Computed values

Task: estimate the HSE06 on r2SCAN geometries result for an O atom (bonded to 1 Ga and 2 Zn; 3.95 Å from the defect) at an O vacancy holding one H (charge -1; as H on metal; the missing O was bonded to 1 In, 1 Ga and 2 Zn; nearest metals Zn at 1.9 Å, Zn at 2.1 Å, In at 2.7 Å, Ga at 2.7 Å and Zn at 3.1 Å) in amorphous InGaZnO4 (remark: such values missed their lab check; a learned potential made the glass; metals trap two of the electrons, and in HSE06 such forms are almost never as stable as charge +1).
Answer: quadrupole coupling C_Q of ¹⁷O 5.98 MHz

Q: What does HSE06 on r2SCAN geometries give for an O atom (bonded to 3 In; 3.10 Å from the defect) at an O vacancy (charge 0; the missing O was bonded to 3 In; nearest metals In at 1.5 Å, In at 1.9 Å, In at 2.9 Å, In at 3.5 Å and In at 3.7 Å) in amorphous In-Ga-Zn-O (In:Ga:Zn = 4:1:1) (remark: such values missed their lab check; a learned potential made the glass; the structure isn't a minimum in HSE06)?
A: The quadrupole coupling C_Q of ¹⁷O is 4.99 MHz.

Q: What does r²SCAN give for an O atom (bonded to 1 Ga and 3 Zn; 3.97 Å from the defect) at an O vacancy (charge +2; the missing O was bonded to 4 Zn; nearest metals Zn at 2.2 Å, Zn at 2.6 Å, Zn at 3.0 Å, Ga at 3.1 Å and Zn at 3.2 Å) in amorphous Ga-Zn oxide (Ga:Zn = 1:2) (remark: such values missed their lab check; a learned potential made the glass)?
A: The quadrupole coupling C_Q of ¹⁷O is -2.08 MHz and the field-gradient asymmetry η is 0.59.

Q: What does LAK on r2SCAN geometries give for an O atom (bonded to 3 In; 2.49 Å from the defect) at interstitial H (charge +1; as a hydroxyl; nearest metals Zn at 2.5 Å, Zn at 2.5 Å, In at 2.8 Å, In at 2.9 Å and In at 3.1 Å) in a-InZnO (In:Zn = 1:1) (remark: such values missed their lab check; a learned potential made the glass)?
A: The quadrupole coupling C_Q of ¹⁷O is 4.67 MHz.

Q: What does LAK on r2SCAN geometries give for an O atom (bonded to 2 In and 2 Zn; 2.75 Å from the defect) at an O vacancy holding two H (charge +2; as one H on metal and a hydroxyl; the missing O was bonded to 4 In; nearest metals In at 2.0 Å, In at 2.2 Å, In at 2.3 Å, In at 2.5 Å and Ga at 3.5 Å) in amorphous In-Ga-Zn-O (In:Ga:Zn = 3:1:2) (remark: such values missed their lab check; a learned potential made the glass; includes a lasting rearrangement of the glass)?
A: The quadrupole coupling C_Q of ¹⁷O is -1.76 MHz.

Task: estimate the LAK on r2SCAN geometries result for an O atom (bonded to 4 In; 3.42 Å from the defect) at an O vacancy holding two H (charge +2; as one H on metal and a hydroxyl; the missing O was bonded to 3 In; nearest metals In at 1.8 Å, In at 2.5 Å, In at 2.7 Å, Zn at 3.3 Å and In at 3.5 Å) in amorphous In-Ga-Zn-O (In:Ga:Zn = 3:1:1) (remark: such values missed their lab check; a learned potential made the glass).
Answer: quadrupole coupling C_Q of ¹⁷O -2.45 MHz

Q: What does HSE06 on r2SCAN geometries give for an O atom (bonded to 1 In and 2 Ga; 3.26 Å from the defect) at an O vacancy (charge 0; the missing O was bonded to 1 In and 2 Ga; nearest metals In at 1.5 Å, Ga at 1.8 Å, Ga at 2.5 Å, Ga at 3.4 Å and Ga at 3.7 Å) in a-InGaO (In:Ga = 1:5) (remark: such values missed their lab check; a learned potential made the glass)?
A: The quadrupole coupling C_Q of ¹⁷O is 5.48 MHz.

Task: estimate the LAK on r2SCAN geometries result for an O atom (bonded to 2 In and 2 Zn; 3.92 Å from the defect) at an O vacancy (charge +2; the missing O was bonded to 1 In and 2 Zn; nearest metals Zn at 2.2 Å, Zn at 2.3 Å, In at 2.4 Å, Zn at 3.1 Å and In at 3.1 Å) in amorphous In-Ga-Zn-O (In:Ga:Zn = 2:1:3) (remark: such values missed their lab check; a learned potential made the glass; the sign means little, as η is near 1).
Answer: quadrupole coupling C_Q of ¹⁷O -2.31 MHz

Task: estimate the r²SCAN result for an O atom (bonded to 3 Ga; 3.20 Å from the defect) at an O vacancy holding two H (charge +2; as one H on metal and a hydroxyl; the missing O was bonded to 1 In and 2 Ga; nearest metals Ga at 2.0 Å, In at 2.0 Å, Ga at 2.5 Å, Zn at 3.5 Å and Ga at 3.5 Å) in amorphous In-Ga-Zn-O (In:Ga:Zn = 2:3:1) (remark: such values missed their lab check; a learned potential made the glass).
Answer: quadrupole coupling C_Q of ¹⁷O 5.04 MHz and field-gradient asymmetry η 0.66

Task: estimate the HSE06 on r2SCAN geometries result for an O atom (bonded to 1 In and 3 Zn; 3.71 Å from the defect) at an O vacancy (charge 0; the missing O was bonded to 2 In and 2 Zn; nearest metals In at 1.4 Å, Zn at 2.1 Å, In at 2.7 Å, Zn at 3.2 Å and Zn at 3.3 Å) in a-InZnO (In:Zn = 1:3) (remark: such values missed their lab check; a learned potential made the glass; includes a lasting rearrangement of the glass; the sign means little, as η is near 1).
Answer: quadrupole coupling C_Q of ¹⁷O -1.63 MHz

Q: What does r²SCAN give for an O atom (bonded to 2 In, 1 Ga and 1 Zn at 1.90 to 2.29 Å) in amorphous In-Ga-Zn-O (In:Ga:Zn = 2:1:1) (quenched, defect-free, sample ID 3) (remark: such values missed their lab check; a learned potential made the glass)?
A: The quadrupole coupling C_Q of ¹⁷O is -2.99 MHz and the field-gradient asymmetry η is 0.64.

Task: estimate the r²SCAN result for an O atom (bonded to 1 In, 1 Ga and 1 Zn; 3.55 Å from the defect) at interstitial H (charge -1; as H on metal; nearest metals In at 1.7 Å, In at 2.4 Å, In at 3.1 Å, Zn at 3.3 Å and Zn at 3.6 Å) in amorphous In-Ga-Zn-O (In:Ga:Zn = 4:2:3) (remark: such values missed their lab check; a learned potential made the glass; usually not the lowest form at this charge).
Answer: quadrupole coupling C_Q of ¹⁷O 4.71 MHz and field-gradient asymmetry η 0.54

Task: estimate the HSE06 on r2SCAN geometries result for an O atom (bonded to 2 In and 1 Ga at 1.90 to 2.18 Å) in a-InGaO (In:Ga = 3:1) (quenched, defect-free, sample ID 2) (remark: such values missed their lab check; a learned potential made the glass).
Answer: quadrupole coupling C_Q of ¹⁷O 4.60 MHz

Q: What does LAK on r2SCAN geometries give for an O atom (bonded to 4 Ga at 1.93 to 2.17 Å) in amorphous Ga2O3 (defect-free, quenched sample 3) (remark: such values missed their lab check; a learned potential made the glass)?
A: The quadrupole coupling C_Q of ¹⁷O is 3.27 MHz.

Q: What does r²SCAN give for an O atom (neighbours Zn at 1.91 Å (which has 3 O), Zn at 1.95 Å (4 O), Zn at 2.00 Å (4 O), Zn at 2.07 Å (5 O); 2.73 Å from the defect) at an O vacancy (charge 0; the missing O was bonded to 1 In and 3 Zn; nearest metals In at 1.9 Å, Zn at 2.0 Å, Zn at 2.5 Å, Zn at 2.6 Å and Zn at 3.3 Å) in a-InZnO (In:Zn = 1:2) (remark: such values missed their lab check; a learned potential made the glass; the structure isn't a minimum in HSE06; includes a lasting rearrangement of the glass)?
A: The quadrupole coupling C_Q of ¹⁷O is 3.20 MHz and the field-gradient asymmetry η is 0.16.

Q: What does HSE06 on r2SCAN geometries give for an O atom (bonded to 2 Ga and 1 Zn; 3.21 Å from the defect) at interstitial H (charge -1; as a hydroxyl; nearest metals Ga at 2.5 Å, Ga at 2.5 Å, Zn at 2.5 Å, Zn at 2.6 Å and Zn at 2.8 Å) in a-GaZnO (Ga:Zn = 1:1) (remark: such values missed their lab check; a learned potential made the glass; metals trap two of the electrons, and in HSE06 such forms are almost never as stable as charge +1)?
A: The quadrupole coupling C_Q of ¹⁷O is 5.88 MHz.